Computed values

Ga₄NAs₂Sb (space group I-42m, #121), (100)-oriented surface, 13.8 Å slab; HSE12 (remark: doubtful); WF: 4.9 eV